Calculated properties

## orthorhombic Ti-Ta-W compound TiTa₂W₃ (Amm2)
TM results
density of electronic states g(E) within roughly 0.2 eV on either side of the Fermi level: 0.927 states/eV per atom

## tetragonal Y-Mn-Ir-Al compound YMnIr₂Al (I4̄m2)
DFT (r2SCAN) results
remark: not the ground state
density of electronic states g(E) within roughly 0.2 eV on either side of the Fermi level: 0.523 states/eV per atom
near-EF spin polarization: -11.38 %
highest spin magnetic moment among all atomic sites: 3.693 μ_B

## tetragonal palladium nickel copper silicide (PdNiCuSi) (I4̄m2)
HSE12 results
density of electronic states g(E) within roughly 0.2 eV on either side of the Fermi level: 0.287 states/eV per atom
mean Fermi speed: 8.912 10⁵ m/s

## tetragonal lanthanum cobalt germanide (LaCo₂Ge₂) (I4/mmm), fixed LaAu₂Ge₂ cell
LDA (VWN) results
density of electronic states g(E) within roughly 0.2 eV on either side of the Fermi level: 0.848 states/eV per atom
near-EF spin polarization: 10.64 %
highest spin magnetic moment among all atomic sites: 0.748 μ_B

## TiMo2SiC4 (P3m1)
MN15-L results
density of electronic states g(E) within roughly 0.2 eV on either side of the Fermi level: 0.224 states/eV per atom

## tetragonal Au₂HgGeTe₄ (I4̄2m), -0.5% axial strain in the [100] direction
DFT (r2SCAN) results
density of electronic states g(E) within roughly 0.2 eV on either side of the Fermi level: 0.106 states/eV per atom
strain-induced change in total energy: 0.065 meV/atom
axial stress under uniaxial loading (tensile positive): -0.131 GPa

## orthorhombic Ca-Pd-Mg compound Ca₂Pd₂Mg (Immm)
DFT-PBEsol results
density of electronic states g(E) within roughly 0.2 eV on either side of the Fermi level: 0.417 states/eV per atom
direction-averaged Drude plasma frequency: 4.966 eV
bulk resistivity × MFP, directional mean: 14.43 10⁻¹⁶ Ω m²

## LaB2C2 (I4/mcm)
hybrid DFT (HSE06) results
density of electronic states g(E) within roughly 0.2 eV on either side of the Fermi level: 0.130 states/eV per atom

## orthorhombic Zn-Pd-Al compound ZnPd₂Al₄ (Cmmm)
DFT-PBEsol results
density of electronic states g(E) within roughly 0.2 eV on either side of the Fermi level: 0.213 states/eV per atom
Hill shear modulus: 47.89 GPa
Young's modulus (Voigt–Reuss–Hill average): 127.5 GPa
polycrystalline Poisson's ratio ν (Hill average): 0.331
longitudinal wave speed cL in a polycrystal: 5.649 km/s
polycrystalline transverse sound velocity: 2.839 km/s

## gamma''-NbNi₃, +1% axial strain in the [110] direction
HISS results
density of electronic states g(E) within roughly 0.2 eV on either side of the Fermi level: 0.257 states/eV per atom
mean Fermi speed: 6.410 10⁵ m/s
strain-induced change in total energy: 0.984 meV/atom
axial stress under uniaxial loading (tensile positive): 2.678 GPa

## V3Ru (Immm)
DFT (LDA) results
density of electronic states g(E) within roughly 0.2 eV on either side of the Fermi level: 0.670 states/eV per atom
mean Fermi speed: 4.404 10⁵ m/s

## CaLaNi2As2 (P-3m1)
optB86b-vdW results
density of electronic states g(E) within roughly 0.2 eV on either side of the Fermi level: 0.442 states/eV per atom

## CaYCuAl (F-43m)
DFT-PBEsol results
density of electronic states g(E) within roughly 0.2 eV on either side of the Fermi level: 0.623 states/eV per atom
mean Fermi speed: 4.560 10⁵ m/s
Hill shear modulus: 27.55 GPa
Young's modulus (Voigt–Reuss–Hill average): 71.12 GPa
elastic stiffness constant C11: 75.27 GPa
elastic stiffness constant C12: 47.31 GPa

## tetragonal Ti-Pt-Ni-Zn compound TiPtNiZn (I4̄m2), uniaxial strain ∥ [100]: -2.25%, transverse dimensions constant
LAK results
remark: doubtful: the average over energy may be far from the value at the Fermi level itself, and can even change the other way
density of electronic states g(E) within roughly 0.2 eV on either side of the Fermi level: 0.348 states/eV per atom

## In3P2As (P-3m1), -1% uniaxial strain along [0001]
hybrid DFT (HSE06) results
density of electronic states g(E) within roughly 0.2 eV on either side of the Fermi level: 0.385 states/eV per atom

## monoclinic AgGeSeS₂ (C2/m), under biaxial strain of +1.5% in the (001) plane
r2SCAN+SOC results
density of electronic states g(E) within roughly 0.2 eV on either side of the Fermi level: 0.604 states/eV per atom